Co3FeSc2 (R-3m) was studied in r2SCAN meta-GGA, where its bulk elastic modulus equals 138 GPa.